Calculated properties

Formula, Symmetry, Case, Method, Remark, Result
amorphous In-Ga mixed oxide with a molar In-to-Ga ratio of 1:1, -, "O atom (of a hydroxyl; neighbours In at 2.14 Å (which has 5 O), In at 2.19 Å (5 O), In at 2.34 Å (5 O); H at 1.020 Å; 1.02 Å from the defect) at interstitial H (charge -1; as a hydroxyl; nearest metals Ga at 2.5 Å, In at 2.5 Å, In at 2.7 Å, In at 2.7 Å and In at 2.8 Å)", HSE06 ΔSCF on r2SCAN geometries, "a learned potential made the glass; it may ionize in a larger cell; metals trap two of the electrons, and in HSE06 such forms are almost never as stable as charge +1; includes a lasting rearrangement of the glass; without the cell's charged background, about 0.2 eV higher per unit of positive charge", "O 1s chemical shift in binding energy, referenced to the average of all O sites in the defect-free film 0.98 eV"
a-HfO2/a-InGaZnO4 stack, -, "O atom (bonded to 1 H at 0.97 Å, 1 Zn at 2.04 Å and 2 In at 2.12 to 2.32 Å; bonded to the added H; 5.4 Å into the amorphous InGaZnO4 from the interface) at interstitial H (charge +1; 5.8 Å into the amorphous InGaZnO4 from the interface) in a stack", r2SCAN ΔSCF on HSE06 geometries, atoms' shifts narrowly missed their lab check; one small model of the interface, ΔBE(O 1s) vs. the interior mean of defect-free amorphous InGaZnO4 2.11 eV
"OH-terminated m-HfO2(-111) (terminal OH: 2.3 nm⁻², bridging OH: 2.3 nm⁻²)", -, "O atom (bonded to C, and to Hf of the surface) of intact adsorbed RuCpEt(CO)2, areal coverage of 0.76 per square nanometer", PBEsol ΔSCF on r2SCAN+rVV10 geometries, not checked against measurements, core-level O 1s binding-energy shift (relative to O bonded to C in gaseous RuCpEt(CO)2) -0.15 eV
a-Al2O3 between two TiN(001) contacts, -, added O atom (bonded to 2 Al at 1.86 to 1.91 Å and 1 Ti at 1.97 Å; 1.9 Å into the amorphous Al2O3 from the electrode's outer plane) at interstitial O (1.9 Å into the amorphous Al2O3 from the electrode's outer plane) in a stack, r2SCAN ΔSCF, "atoms' shifts narrowly missed their lab check; one small model of the interface; the stack has a lower, rebuilt form; includes a wider rearrangement of the stack; the shift's zero is unsure by a few tenths of an eV", O 1s core-level shift (CLS) referenced to the average binding energy 3 to 5.5 Å from the metal in amorphous Al2O3 with the defect absent -2.17 eV
amorphous Ga-Zn mixed oxide with a molar Ga-to-Zn ratio of 5:1, -, "O atom (neighbours Ga at 1.84 Å (which has 4 O), Ga at 1.92 Å (4 O), Ga at 1.93 Å (4 O); 2.0 Å from the defect) at an O vacancy holding one H (charge +1; as H on metal; the missing O was bonded to 3 Ga; nearest metals Ga at 1.9 Å, Ga at 2.0 Å, Ga at 2.3 Å, Ga at 3.4 Å and Ga at 3.4 Å)", r2SCAN ΔSCF, "not checked against measurements; a learned potential made the glass; without the cell's charged background, about 0.2 eV higher per unit of positive charge", "O 1s chemical shift in binding energy, referenced to the average of all O sites in the defect-free film 0.55 eV"
amorphous In-Ga mixed oxide with a molar In-to-Ga ratio of 3:1, -, "O atom (of a hydroxyl; neighbours Ga at 1.94 Å (which has 4 O), In at 2.29 Å (5 O), In at 2.35 Å (6 O); H at 0.978 Å; 0.98 Å from the defect) at interstitial H (charge +1; as a hydroxyl; nearest metals Ga at 2.4 Å, In at 2.6 Å, In at 2.7 Å, In at 3.4 Å and In at 3.6 Å)", r2SCAN ΔSCF, "a learned potential made the glass; without the cell's charged background, about 0.2 eV higher per unit of positive charge", "O 1s chemical shift in binding energy, referenced to the average of all O sites in the defect-free film 2.82 eV"
Al2O3-covered GaN(0001), -, O atom (bonded to 3 Al at 1.82 to 1.88 Å; 4.3 Å from the defect's centre; 4.4 Å into the amorphous Al2O3 from the interface at the N face (000-1) of GaN) at interstitial H (charge +1; 2.6 Å into the amorphous Al2O3 from the interface at the Ga face (0001) of GaN) in a stack, PBEsol ΔSCF on HSE06 geometries, atoms' shifts narrowly missed their lab check; one small model of the interface; the glass has partly ordered, "ΔBE(O 1s) vs. the interior mean of defect-free amorphous Al2O3 0.25 eV; initial-state part of ΔEB(O 1s) w.r.t. the mean EB of interior sites in amorphous Al2O3 with the defect absent 0.39 eV; O 1s final-state shift, referenced to the mean peak position in the interior of the pristine amorphous Al2O3 -0.14 eV"
zincblende GaAs, -, "defect pair of a substitutional Be impurity at the Ga site and a substitutional O impurity at the As site (Be_Ga–O_As), charge 0, atom: O with 3 Ga at 2.01 Å, part of the defect", HSE06 ΔSCF on r2SCAN geometries, such values missed their lab check; one k-point can split like atoms by about 0.3 eV, O 1s binding energy minus that of oxygen substituting for arsenic in charge state +1 -0.21 eV
SiO2/4H-SiC(1-100), -, O atom (bonded to 1 C at 1.46 Å and 1 Si at 1.66 Å with an angle of 108°; 6.2 Å from the defect's centre; 1.0 Å into the amorphous SiO2 from the interface) at interstitial H (charge +1; 1.3 Å into the amorphous SiO2 from the interface) in a stack, HSE06 ΔSCF, atoms' shifts narrowly missed their lab check; one small model of the interface, ΔBE(O 1s) vs. the interior mean of defect-free amorphous SiO2 -0.26 eV
a-ZrO2/a-SiO2 stack, -, O atom (bonded to 1 Si at 1.63 Å and 2 Zr at 2.12 to 2.19 Å; 5.0 Å from the defect's centre; 0.1 Å into the amorphous ZrO2 from the interface) at an O vacancy (charge 0; 2.8 Å into the amorphous ZrO2 from the interface) in a stack, r2SCAN ΔSCF on HSE06 geometries, atoms' shifts narrowly missed their lab check; one small model of the interface; includes a wider rearrangement of the stack; atoms move off their sites, O 1s core-level shift relative to the same atom in the defect-free structure 0.59 eV
amorphous Ga-Zn mixed oxide with a molar Ga-to-Zn ratio of 1:1, -, "O atom (neighbours Ga at 1.88 Å (which has 4 O), Zn at 1.95 Å (4 O), Zn at 2.08 Å (4 O), Zn at 2.14 Å (4 O); 2.4 Å from the defect) at interstitial H (charge -1; as H on metal; nearest metals Zn at 1.6 Å, Zn at 1.8 Å, Ga at 3.1 Å, Ga at 3.1 Å and Zn at 3.3 Å)", LAK ΔSCF on r2SCAN geometries, "not checked against measurements; a learned potential made the glass; usually not the lowest form at this charge; without the cell's charged background, about 0.2 eV higher per unit of positive charge", "O 1s chemical shift in binding energy, referenced to the average of all O sites in the defect-free film -0.48 eV"
tetragonal TiSrO3, I4/mcm, "defect pair of a substitutional Al impurity at the Ti site and a substitutional F impurity at the O site (Al_Ti–F_O), charge 0, on the O site with 2 Ti at 1.96 Å and 4 Sr at 2.76 Å, atom: O with 1 Al at 1.91 Å, 1 Ti at 1.92 Å and 4 Sr at 2.72 to 2.82 Å, 1.9 Å from the defect", r2SCAN ΔSCF, such values missed their lab check, "O 1s XPS chemical shift vs. the equivalent site in the defect-free crystal 0.06 eV; ΔEB(O 1s) relative to the perfect-crystal O site average 0.05 eV; initial-state term of ΔEB(O 1s) (defective minus perfect crystal, same site) -0.19 eV; final-state contribution to the O 1s core-level shift relative to the same site in the perfect crystal 0.25 eV"
HfO2 on Si(001) with an interfacial SiO2 layer, -, O atom (bonded to 2 Si at 1.62 to 1.64 Å with an angle of 149°; 2.0 Å from the defect's centre; at the Si/SiO2 interface at the channel's lower face) at a Si dangling bond (backed by two Si and one O) with added F (charge 0; 0.1 Å into the amorphous SiO2 from the Si/SiO2 interface at the channel's lower face) in a stack, PBEsol ΔSCF on HSE06 geometries, atoms' shifts narrowly missed their lab check; one small model of the interface, O 1s core-electron binding energy (CEBE) minus its mean inside the amorphous SiO2 on the channel's top face without the defect -1.00 eV; initial-state term of the O 1s binding-energy shift relative to the average line in the amorphous SiO2 on the channel's top face without the defect -0.04 eV; screening part of the O 1s core-level binding-energy shift vs. the average line in defect-free a-SiO2 on the channel's upper face -0.96 eV
amorphous Si3N4 with 4.3 NH2 and 4.3 NH per nm², -, "O atom (in a molecule with no bond to the surface; bonded to H and C; accepting an H bond from N, donating an H bond to N) of intact adsorbed MeOH, coverage 0.86 per nm²", HSE06 ΔSCF on r2SCAN+rVV10 geometries, "not checked against measurements; one small patch, and a learned potential made the glass; the surface is metastable, as it has a lower form", O 1s XPS chemical shift referenced to gaseous methanol (O bonded to H and C) -2.61 eV
amorphous InGaZnO_x (In/Ga/Zn molar ratio 10/1/1), -, O atom (of those within 4 Å) whose 1s level changes most at an O vacancy holding one H (charge +1), HSE06 ΔSCF on r2SCAN geometries, "not checked against measurements; a learned potential made the glass; without the cell's charged background, about 0.2 eV higher per unit of positive charge; some sites aren't minima in HSE06", "mean shift in O 1s core-electron binding energy (ΔCEBE) across 21 sites, measured from the oxygen average in the defect-free film 0.26 eV; shift in O 1s core-electron binding energy (ΔCEBE) from the O average of the film without defects, minimum of 21 sites -0.49 eV; O 1s chemical shift with respect to the average O 1s binding energy in the defect-free film, highest of 21 sites 0.89 eV; mean O 1s core-level binding-energy shift over the 7 sites bonded to 3 In (relative to the O mean in the defect-free film) 0.00 eV; mean O 1s core-level binding-energy shift over the 4 sites bonded to 4 In (relative to the O mean in the defect-free film) 0.21 eV"
amorphous In2O3, -, "O atom (of a hydroxyl; neighbours In at 2.11 Å (which has 6 O), In at 2.20 Å (6 O), In at 2.33 Å (6 O); H at 0.974 Å; 0.97 Å from the defect) at interstitial H (charge +1; as a hydroxyl; nearest metals In at 2.5 Å, In at 2.6 Å, In at 2.6 Å, In at 3.0 Å and In at 3.4 Å)", LAK ΔSCF on r2SCAN geometries, "a learned potential made the glass; without the cell's charged background, about 0.2 eV higher per unit of positive charge", "O 1s chemical shift in binding energy, referenced to the average of all O sites in the defect-free film 2.52 eV"